gaseous FeI by PBE0-D3(BJ) (remark: a ground state's spin is unsure) => Fe-I bond length (central atom to ligand) 2.430 angstrom, IAO atomic charge at the Fe centre 0.49 e, Bader charge of the central Fe atom 0.49 e